DFT results

Task: estimate the DFT-r2SCAN result for O hopping between interstitial positions in cubic aluminium arsenide (path: the lowest for long-range travel, charge -2) (remark: a rival form or path lies close; not checked against measurements).
Answer: migration volume (positive if pressure raises the barrier) -4.1 Å³, slope of the migration barrier with tensile biaxial strain in the (001) plane (minimum over orientations) 8 meV/%, slope of the migration barrier with tensile biaxial strain in the (001) plane (maximum over orientations) 44 meV/%, slope of the migration barrier with tensile strain under uniaxial stress along [110] (minimum over orientations) -66 meV/% and slope of the migration barrier with tensile strain under uniaxial stress along [110] (maximum over orientations) 74 meV/%

Q: What does rev-vdW-DF2 on r2SCAN+rVV10 geometries give for one Ru adatom on free-standing monolayer 1H-MoS$_{2}$ with one Mo replaced by Re (remark: not checked against measurements)?
A: The barrier to pass through the sheet from where it lands is 3.02 eV.

Q: What does r2SCAN+rVV10 give for one Fe atom on free-standing monolayer 1T-PtSe2 with one Se vacancy in the upper face (remark: this method missed its lab check; an electronic state is unsure)?
A: The energy relative to the free atom (at the transition state for passing through) is -2.69 eV, the energy relative to bulk Fe (at the transition state for passing through) is 2.19 eV and the energy relative to an adatom on the pristine sheet (at the transition state for passing through) is -0.52 eV.

Task: estimate the optB88-vdW//rev-vdW-DF2 result for SiClF$_{3}$ adsorbed on the Si/Ti-terminated Ti$_{5}$Si$_{3}$(0001) surface (remark: the same calculation in rev-vdW-DF2 missed its lab check on binding energies; the program warned about an electronic state; some starts fell apart, so it may be short-lived).
Answer: harmonic free energy of adsorption at 10 Pa (200 °C) -0.56 eV, harmonic free energy of adsorption at 10 Pa (300 °C) -0.30 eV and harmonic free energy of adsorption at 10 Pa (400 °C) -0.04 eV

Task: estimate the PBEsol ΔSCF on r2SCAN+rVV10 geometries result for an O atom (in CO; bonded to C) of the adsorbed product of the step Ru(dmbd)(CO)3 → Ru(dmbd)(CO)2* + CO* (dmbd = 2,3-dimethylbutadiene) on Ru(0001) with one hcp-bound O atom per four top-layer Ru atoms (2×2 periodicity) (θ = 0.99 nm⁻²) (remark: its lab check passed, but had no case like this; the product may have lower forms).
Answer: core-level O 1s binding energy (from the Fermi level, calibrated to one measured line) 531.98 eV

Q: What does r2SCAN+rVV10 give for a free-standing (001) film of 3 cation layers cut from polar orthorhombic (Pca21) HfO2 (polar axis c, with 1 × (OH⁻ added on the positive face and H⁺ added on the negative face) per 26 Å² cell) (remark: not checked against measurements)?
A: The mean bond length of O bound to 2 cations (at the polarization's positive face) is 2.00 Å, the mean Bader charge of O bound to 2 cations (at the polarization's positive face) is -1.29 e, the mean bond length of O bound to 4 cations (at the polarization's positive face) is 2.22 Å, the mean Bader charge of O bound to 4 cations (at the polarization's positive face) is -1.35 e, the mean bond length of OH bound to 2 cations (at the polarization's positive face) is 2.22 Å and the mean Bader charge of OH bound to 2 cations (at the polarization's positive face) is -0.70 e.

Q: What does r2SCAN ΔSCF on r2SCAN+rVV10 geometries give for a surface Si atom (bonded to 4 Co; 2.9 Å below the surface's top heavy atom; one of 9 alike) of uncovered (111) face of CoSi$_{2}$ with a terminal silicon–cobalt–silicon trilayer (remark: its lab check passed, but had no case like this)?
A: The core-level Si 2p3/2 binding energy (from the Fermi level, calibrated to one measured line) is 99.33 eV, the core-level Si 2p3/2 binding-energy shift (relative to the substrate's own line) is -0.06 eV, the initial-state part of the Si 2p3/2 shift (relative to the substrate's own line) is -0.01 eV and the final-state (screening) part of the Si 2p3/2 shift (relative to the substrate's own line) is -0.05 eV.

Task: estimate the PBE0-D3(BJ)//ωB97X-D3(BJ) result for gaseous VOBr (name: bromooxovanadium) (remark: not checked against measurements).
Answer: vertical ionization energy 9.29 eV, adiabatic ionization energy 8.73 eV, vertical electron affinity 1.74 eV, adiabatic electron affinity 1.87 eV and anion vertical detachment energy 1.99 eV